PET-MAD corrected by r2SCAN+rVV10, by classical dynamics predicts that KAgBr₃ [No. 167] (remark: an upper limit) has a log₁₀ D*_Ag (600 K, perfect crystal, value or upper limit) of -8.31 log₁₀ of cm²/s.
PET-OMat corrected by r2SCAN+rVV10, by classical dynamics gives BaNdAgS3 [Cmcm] (element: Ag, temperature: 600, vacancies: 0) (remark: an upper limit) a log₁₀ D*_Ag (600 K, perfect crystal, value or upper limit) of -8.23 log₁₀ of cm²/s and a log₁₀ σ_Ag (ionic, 600 K, perfect crystal, MD with DFT-corrected potential, value or upper limit) of -3.93 S/cm.
PET-MAD corrected by r2SCAN+rVV10, by classical dynamics gives Ba₂Ag₆S₅ [No. 2] (element: Ag, temperature: 600, vacancies: 0) a log₁₀ D*_Ag (600 K, perfect crystal, value or upper limit) of -5.25 log₁₀ of cm²/s, a log₁₀ σ_Ag (ionic, 600 K, perfect crystal, MD with DFT-corrected potential, value or upper limit) of -0.28 S/cm and an activation energy for Ag diffusion in the perfect crystal from MD with a DFT-corrected potential of 0.17 eV.
PET-MAD corrected by r2SCAN+rVV10, by classical dynamics gives ordered CsAgI₀.₅Br₁.₅ [No. 38] (remark: an upper limit) a log₁₀ D*_Ag (600 K, perfect crystal, value or upper limit) of -8.42 log₁₀ of cm²/s and a log₁₀ σ_Ag (ionic, 600 K, perfect crystal, MD with DFT-corrected potential, value or upper limit) of -4.11 S/cm.